First-principles data

| Compound | Case | Functional | Remark | Quadrupole coupling C_Q of ¹⁷O [MHz] |
|---|---|---|---|---|
| amorphous InGaZnO4 | O atom (bonded to 3 In and 1 Ga at 1.90 to 2.56 Å), defect-free, quenched sample 5 | LAK on r²SCAN geometries | such values missed their lab check; a learned potential made the glass | -2.04 |